Calculated properties

## (100) MoPt8 surface (I4/mmm, No. 139), t_film = 8.3 Å
DFT-PBEsol results
γ_surf: 2.29 J/m²

## (11-20) SrAl surface (R-3m, No. 166), t_film = 6.7 Å
HSE03 results
calculated band gap: 0.00 eV

## Mg2ZrPt3 (P4/mmm), neutral Pt vacancy (next to 8 Mg and 4 Pt), 24-atom cell
DFT-HSE06 results
electronic density of states near the Fermi level (within about 0.4 eV): 0.406 states/eV per atom

## GaAl4P4As (I-4, No. 82), substitutional Te on the P site, 1/16 substitution
DFT-PBEsol results
substitution energy: 1.40 eV